r²SCAN+rVV10 gives a nanosheet of PbAt$_2$ an ionization energy of 6.1 eV.